Calculated properties

- IrSbSe in Pmn21: hybrid DFT (HSE06) computed band gap 0.86 eV